Simulation summary

* Ta₂NbSi₆ (C222), neutral Ta vacancy defect, 36-atom cell, from the pure elements: RPBE (remark: doubtful: it includes the strain energy of another functional's geometry) formation energy E_f 3.19 eV